Simulation summary

Calculations on BaW6O12 (I4/m) with r2SCAN yield a crystal density of 10.31 g/cm^3, an energy above the convex hull of competing phases of 81 meV per atom and a cohesive energy of 6.56 eV atom⁻¹.
With r2SCAN, we obtain for strontium ruthenium oxide (Sr7Ru2O12) (Pbam) a crystal density of 5.33 g/cm^3 and a cohesive energy of 5.30 eV atom⁻¹.
Calculations on Y2Au (Pnma) with r2SCAN yield a crystal density of 7.85 g/cm^3, an energy above the convex hull of competing phases of -46 meV per atom, a cohesive energy of 4.59 eV atom⁻¹ and a total DOS at the Fermi energy of 0.83 per eV per atom.
Calculations on manganese silicide (Mn7Si12) (I4_122) with r2SCAN yield a crystal density of 5.36 g/cm^3, an energy above the convex hull of competing phases of 32 meV per atom and a cohesive energy of 4.37 eV atom⁻¹.
With r2SCAN, we obtain for NiCo3As4Te4 (R3) a crystal density of 7.99 g/cm^3, an energy above the convex hull of competing phases of 57 meV per atom, a cohesive energy of 3.45 eV atom⁻¹ and a total DOS at the Fermi energy of 0.25 per eV per atom.
Calculations on Cs2Cd2AsTeCl (I4mm) with r2SCAN yield a crystal density of 4.99 g/cm^3, an energy above the convex hull of competing phases of 13 meV per atom and a cohesive energy of 2.51 eV atom⁻¹.
Calculations on B2TeF6 (P3_1) with r2SCAN+rVV10 yield a crystal density of 2.89 g/cm^3 and a cohesive energy of 4.92 eV atom⁻¹.
With r2SCAN, we obtain for Be7Al2C2N4 (R-3c) a crystal density of 2.80 g/cm^3, an energy above the convex hull of competing phases of 98 meV per atom and a cohesive energy of 5.40 eV atom⁻¹.
With r2SCAN, we obtain for Li4Sr2YAlSiN6 (Cm) a crystal density of 3.93 g/cm^3, an energy above the convex hull of competing phases of 90 meV per atom and a cohesive energy of 4.50 eV atom⁻¹.
With r2SCAN+rVV10, we obtain for Al4Sb3As (I-42m) a crystal density of 4.15 g/cm^3, an energy above the convex hull of competing phases of 16 meV per atom and a cohesive energy of 3.62 eV atom⁻¹.
With r2SCAN+U, we obtain for MnFe2Sb2(PO4)5(SO4) (P1) a crystal density of 3.67 g/cm^3 and an energy above the convex hull of competing phases of 34 meV per atom.
With r2SCAN+rVV10, we obtain for BaFe2Se3 (Pm) a crystal density of 5.45 g/cm^3, an energy above the convex hull of competing phases of -28 meV per atom and a cohesive energy of 4.45 eV atom⁻¹.
With r2SCAN, we obtain for titanium aluminum silicide (TiAlSi) (Cmcm) a crystal density of 3.83 g/cm^3, an energy above the convex hull of competing phases of 55 meV per atom, a cohesive energy of 4.82 eV atom⁻¹ and a total DOS at the Fermi energy of 0.37 per eV per atom.
Calculations on Rb2CaBr2F2 (I4/mmm) with r2SCAN+rVV10 yield a crystal density of 3.81 g/cm^3 and a cohesive energy of 4.11 eV atom⁻¹.
In experiments on Ba5Bi3 (P63/mcm), the density is 6.31 g/cm³ (Mn5Si3 type, X-ray diffraction). With r2SCAN+rVV10, we obtain for intermetallic Ba5Bi3 (P6_3/mcm) a crystal density of 6.18 g/cm^3, an energy above the convex hull of competing phases of -42 meV per atom and a cohesive energy of 3.50 eV atom⁻¹.
With r2SCAN, we obtain for Ga6Sb4O15 (P6_3mc) a crystal density of 5.61 g/cm^3 and a cohesive energy of 4.53 eV atom⁻¹.
With r2SCAN, we obtain for hafnium tin boride (Hf5Sn2B8) (P-3m1) a crystal density of 10.83 g/cm^3, a cohesive energy of 6.72 eV atom⁻¹ and a total DOS at the Fermi energy of 0.14 per eV per atom.
Calculations on magnesium zirconium sulfide (MgZrS3) (R-3) with r2SCAN+rVV10 yield a crystal density of 3.36 g/cm^3, an energy above the convex hull of competing phases of 35 meV per atom and a cohesive energy of 5.13 eV atom⁻¹.
Calculations on HfTa3Co2 (Fmm2) with r2SCAN yield a crystal density of 14.73 g/cm^3, an energy above the convex hull of competing phases of 69 meV per atom and a cohesive energy of 6.77 eV atom⁻¹.
Calculations on Ca2YNiGa3 (Imm2) with PBEsol yield a crystal density of 4.77 g/cm^3, an energy above the convex hull of competing phases of 47 meV per atom and a total DOS at the Fermi energy of 0.64 per eV per atom.
Calculations on Na2MgSbBr (P-3m1) with optB86b-vdW yield a crystal density of 3.19 g/cm^3 and an energy above the convex hull of competing phases of 84 meV per atom.
With r2SCAN, we obtain for scandium molybdenum nitride (Sc3Mo4N8) (P6_3/mmc) a crystal density of 6.55 g/cm^3, an energy above the convex hull of competing phases of -39 meV per atom, a cohesive energy of 6.12 eV atom⁻¹ and a total DOS at the Fermi energy of 0.44 per eV per atom.
With r2SCAN+rVV10, we obtain for PbTiGeO6 (P2_1/c) a crystal density of 7.25 g/cm^3, an energy above the convex hull of competing phases of 34 meV per atom and a cohesive energy of 5.32 eV atom⁻¹.
With r2SCAN, we obtain for intermetallic Ir2Au4Be3 (I4/mmm) a crystal density of 16.42 g/cm^3, an energy above the convex hull of competing phases of 4 meV per atom, a cohesive energy of 4.71 eV atom⁻¹ and a total DOS at the Fermi energy of 0.23 per eV per atom.